DFT results

At the DFT (LDA) level, perovskite-phase SrHfO3 with 1 yttrium and 1 tantalum co-substituted for hafnium in every 8 formula units (lowest arrangement found, stress-free, space group P-1, pseudocubic axes a ≤ b ≤ c, single domain at 0 K and fixed strain) (remark: the same calculation in r2SCAN+rVV10 missed its lab check) shows a lowest principal static permittivity of 27.1, a middle principal static permittivity of 33.0 and a highest principal static permittivity of 38.2.
According to DFT-HSE06, an As(Si) center in β-Si3N4 (spin magnetic moments of 1 and 0 μB in charge states -2 and -3, respectively) (remark: it has rearranged away from the named sites; one charge is never the lowest (negative U)) has a transition level above valence band (-2/-3) of 4.80 eV and a transition level below conduction band (-2/-3) of 0.97 eV.
At the r²SCAN+rVV10 on rescaled rev-vdW-DF2 geometries level, the Cu(100) slab with a single N-for-Cu substitution at 3.6 Å depth (N displaced from the lattice site after relaxation) (remark: the same calculation in rev-vdW-DF2 missed its lab check on pure metals) shows a substitution energy (N taken from gaseous NH3 minus 3/2 H2, Cu returned to solid Cu) of 3.70 eV and a segregation energy (from the like site 5.4 Å deep, negative if this site is favored) of -0.01 eV.
At the rev-vdW-DF2 on r²SCAN+rVV10 geometries level, a single N2 molecule interacting with a perfect freestanding hexagonal SiO2 bilayer (remark: r2SCAN+rVV10 missed its lab check on the few such cases measured; partly strain, at r2SCAN+rVV10's lattice constant) shows an energy relative to the free gas (at the transition state for passing through) of 0.80 eV, a barrier to pass through the sheet from its physisorption well of 0.90 eV and a barrier from its well within the opening to the highest point of its way through of 0.67 eV.
At the DFT-PBEsol level, the band of the symmetric Ge-H stretch of GeH3 bonded to Ge (one mode per cell) at the reacting site after the step GeH4(g) → GeH3* + H* (at the two atoms of one dimer (bare Ge and bare Ge)) on H/Si(001)-(2×1) (fully covered apart from the reacting sites) (2.4 nm² supercell) (remark: the product may have lower forms) shows a mean length of the stretching bonds of 1.537 Å.
According to ωB97X-D3(BJ), gas-phase ligand exchange between Pt(CH2CHCH2)2 and Zn(C2H5)2 to form Pt(CH2CHCH2)(C2H5) and Zn(CH2CHCH2)(C2H5) has a reaction entropy at 298 K and 1 bar of 25.3 J/(mol K) and a zero-point contribution to the reaction enthalpy of -5.3 kJ/mol.
At the LAK on r²SCAN geometries level, a Ga atom (neighbours O at 1.75, 1.80 and 1.80 Å; nearest metal Zn at 2.78 Å; 2.29 Å from the defect) at an O vacancy (charge +2; the missing O was bonded to 2 Ga and 1 Zn; nearest metals Ga at 2.3 Å, Ga at 2.8 Å, Zn at 3.4 Å and In at 4.0 Å) in low-density a-InGaZnO4 model with ρ = 5.24 g·cm⁻³ (remark: such values missed their lab check; a learned potential made the glass) shows a quadrupole coupling C_Q of ⁷¹Ga of 59.8 MHz and a field-gradient asymmetry η of 0.19.
At the r²SCAN+rVV10 level, initially bare CoSi2(111), ending in a Si-Co-Si trilayer, after adsorbing 16.4 F per nm² (surface unit cell of 1.10 nm²) (remark: a rebuilt layer, which a real surface needn't reach; r2SCAN+rVV10's magnetism here may be an artefact) shows a mean Bader charge before the modification (surface Si bonded to 3 F of the added atoms) of 0.44 e, a mean Bader charge after the modification (surface Si bonded to 3 F of the added atoms) of 2.38 e, a mean length of the intact back bonds to Co before the modification (surface Si bonded to 3 F of the added atoms) of 2.271 Å and a mean length of the intact back bonds to Co after the modification (surface Si bonded to 3 F of the added atoms) of 2.187 Å.
According to DFT (LDA), a (110) SrTiO3/BaTiO3 perovskite SL (2 and 2 cation planes in turn, stress-free, space group Pc, pseudocubic axes a ≤ b, single domain at 0 K and fixed strain) (remark: the same calculation in r2SCAN+rVV10 missed its lab check; the cell is polar, so this may be a frozen ferroelectric's response; omits the quantum motion that keeps real SrTiO3 non-polar) has a mean static permittivity of 257, a static permittivity normal to the layers of 203, a static permittivity along a of 177, a static permittivity along b of 177 and a static permittivity along c of 415.
At the transition-state theory on optB88-vdW//r²SCAN+rVV10 level, the reaction Hf(NEtMe)4 → Hf(NEtMe)3* + NEtMe* (Hf(NEtMe)4 = tetrakis(ethylmethylamido)hafnium) at a full inhibitor layer of ethanol (bound by EtOH → C2H5O* + ½ H2; 6.7 per nm²) on clean (110) facet of W (1.48 nm² supercell, gas pressure 10 Pa) (remark: not checked against measurements; from a constrained structure, not a true saddle; the inhibitors move aside, over an unknown barrier; with estimated vibrations) shows a log10 of the rate constant of the reaction from the adsorbed state in s⁻¹ (250 °C) of -45.4.
At the RPBE on r²SCAN+rVV10 geometries level, a wurtzite-type Al0.67Sc0.33N(0001) capacitor with C-terminated TiC(111) electrodes at zero bias (monodomain film with 8 cation planes, chemically ordered with the minority cation in zigzag chains, lattice mismatch taken up by straining the rocksalt TiC) (remark: the same calculation in HSE06 missed its lab check; the electrode is strained by up to 7.1%; an electrode reconstructed; an interface reacted; a band edge is near the Fermi level in r2SCAN+rVV10, so carriers may spill into the film) shows an electron barrier (interface that the polarization points away from) of 2.61 eV, an electron barrier (interface that the polarization points toward) of 1.21 eV, a hole barrier (interface that the polarization points away from) of -0.06 eV and a hole barrier (interface that the polarization points toward) of 1.35 eV.
According to DFT-r2SCAN, the Σ9 (114)[1-10] symmetric tilt grain boundary in bcc Nb (remark: a lower structure may exist) has a shortest Nb-Nb distance of 2.48 Å.
According to transition-state theory with Eckart tunneling on PW6B95-D3(BJ)//ωB97X-D3(BJ), gas-phase silyl group transfer between TiF4 and SiH4 producing Ti(SiH3)F3 and HF (remark: not checked against measurements) has a log10 of the rate constant in cm³ molecule⁻¹ s⁻¹ (100 °C, high-pressure limit) of -41.1, a log10 of the rate constant in cm³ molecule⁻¹ s⁻¹ (200 °C, high-pressure limit) of -35.0, a log10 of the rate constant in cm³ molecule⁻¹ s⁻¹ (300 °C, high-pressure limit) of -30.9 and a log10 of the rate constant in cm³ molecule⁻¹ s⁻¹ (400 °C, high-pressure limit) of -28.1.
At the r²SCAN+rVV10//rev-vdW-DF2 level, the reaction CH3CHCH* → CH2CHCH* + H* on Hf/N-terminated HfN(100) (remark: not checked against measurements; the program warned about an electronic state) shows a reaction energy (each species adsorbed separately) of -0.45 eV.
At the r²SCAN-D4//ωB97X-D3(BJ) level, the gas-phase dissociation BMe(PH3) → B(PH3) + CH3 (remark: not checked against measurements; a ground state's spin is unsure) shows a bond dissociation energy at 0 K of 3.81 eV.
At the transition-state theory on rev-vdW-DF2//r²SCAN+rVV10 level, the reaction O-H* + Ru(EtCp)2 → O-Ru(EtCp)* + EtCpH (Ru(EtCp)2 = bis(ethylcyclopentadienyl)ruthenium) at a full inhibitor layer of bis(dimethylamino)dimethylsilane (bound by SiMe2(NMe2)2 + 2 H* → SiC4H13N* + C2H7N; 2.0 per nm²), less one molecule per cell, on amorphous WO3 with 4.1 OH/nm² (model of the native oxide on W) (1.46 nm² supercell, gas pressure 10 Pa) (remark: not checked against measurements; from a constrained structure, not a true saddle; one patch of a glass that a learned potential made; with estimated vibrations) shows a log10 of the net rate per site in s⁻¹, ignoring competing reactions (150 °C) of -13.7, a log10 of the net rate per site in s⁻¹, ignoring competing reactions (250 °C) of -11.3 and a log10 of the net rate per site in s⁻¹, ignoring competing reactions (350 °C) of -9.7.
According to r²SCAN+rVV10, the reaction Ru(chd)(CO)3 → C9H7O3Ru* + H* (by C-H scission; Ru(chd)(CO)3 = tricarbonyl(1,3-cyclohexadiene)ruthenium) on clean C54-TiSi2(001) (1.57 nm² surface unit cell) (remark: not checked against measurements; the product is barely a minimum; the slab has a lower form) has a reaction energy (from the separated reactants to the adsorbed products) of -2.28 eV.
At the r²SCAN on r²SCAN+rVV10 geometries level, an N atom (bonded to 2 C and Sn, and to Ru of the surface; one of 2 alike) of intact adsorbed Sn(NMe2)4 on uncovered (0001) face of ruthenium (coverage 0.99 × 10¹⁴ cm⁻²) (remark: partly dissociated, with a bond stretched by over 18%; at best metastable, as a reacted form is lower) shows a Bader charge of N (ground state) of -1.16 e, a Bader charge of N (with the core hole, counting its charge) of -1.17 e and an adsorbate's gain of Bader electrons with the core hole (which overstates the charge transfer) of 0.72.
At the HSE06 ΔSCF on r²SCAN geometries level, a nearest-neighbor O(N)–S(N) pair in w-AlN (charge 0, atom: Al with 1 O at 1.88 Å, 2 N at 1.93 to 1.94 Å, 1 S at 2.37 Å and 1 Al at 2.54 Å, 1.9 Å from the defect) (remark: such values missed their lab check, which had only other elements) shows a core-level Al 2p binding-energy shift (relative to the perfect crystal) of -0.64 eV.
According to LAK on r²SCAN geometries, an O atom (bonded to 1 In, 1 Ga and 2 Zn; 3.65 Å from the defect) at interstitial H (charge +1; as a hydroxyl; nearest metals Zn at 2.5 Å, Zn at 2.5 Å, Zn at 2.5 Å, In at 2.6 Å and Zn at 3.1 Å) in amorphous oxide with a metal composition of In:Ga:Zn = 1:3:6 (remark: such values missed their lab check; a learned potential made the glass; the sign means little, as η is near 1) has a quadrupole coupling C_Q of ¹⁷O of -1.84 MHz.
At the DFT-r2SCAN level, an H atom (neighbours Ga at 1.88 Å (which has 3 O), In at 2.38 Å (5 O); nearest O at 2.54 and 2.55 Å; H at 0.936 Å) at an O vacancy holding two H (charge +1; as H2; the missing O was bonded to 1 In and 2 Ga; nearest metals Ga at 1.9 Å, Ga at 2.2 Å, In at 2.4 Å, Ga at 3.3 Å and Ga at 3.6 Å) in amorphous In-Ga oxide (In:Ga = 1:5) (remark: not checked against measurements; a learned potential made the glass; this form is never the stable one in HSE06) shows an isotropic ¹H hyperfine coupling of 280 MHz, a principal ¹H hyperfine value (smallest in size) of 270 MHz, a principal ¹H hyperfine value (middle in size) of 273 MHz and a principal ¹H hyperfine value (largest in size) of 296 MHz.
At the DFT-HSE06 level, a nearest-neighbor C(Al)–Va(Al) pair in alpha-Al2O3 (charge +2, spin 2, about C1 symmetry, nucleus: O with 4 Al at 1.87 to 2.00 Å, 4.9 Å from the atom with the most spin) (remark: the ground state is unsure) shows an isotropic ¹⁷O hyperfine coupling a of -7.36 MHz, an axial ¹⁷O hyperfine coupling b (A∥ = a + 2b) of -6.33 MHz, a quadrupole coupling eQVzz/h of ¹⁷O of 3.24 MHz, a field-gradient asymmetry η of 0.69, a net spin on the atom (in its Voronoi cell) of 0.146 electrons and a net s spin on the atom (in its PAW sphere) of 0.005 electrons.
At the DFT-PBEsol level, Mo-site Al impurity at the screw dislocation (b = 1/2⟨111⟩) in Mo (space group Im-3m) (b = 1/2⟨111⟩, line direction ⟨111⟩, defect spacing of 8.1 Å along the line) (remark: the same calculation in r2SCAN missed its lab check in other metals) shows a binding energy to the dislocation (positive if they attract) of 0.34 eV.
At the DFT-HSE06 level, B(i) migration in monoclinic HfO2 (space group P21/c) (path: the lowest for long-range travel along one line, charge +3) (remark: not checked against measurements) shows a migration barrier of 0.69 eV.